We ran DFT-LDA on Mo5Sn (space group P2/m, no. 10) and found that its density of states within about 0.4 eV of the Fermi level is 0.833 states/eV per atom.